Computed values

a hydrogen-like model (on r2SCAN's band mass) run on In4SnSe4 (Pa-3), interstitial H (remark: a hydrogen-like estimate) finished: defect donor level below the conduction band edge = 0.01 eV, distance of the deepest charge transition level from the closer band edge = 0.01 eV
r²SCAN run on ordered Mg0.8Zn0.2Se (Cmc21, #36) finished: formation enthalpy = -1.3 eV/atom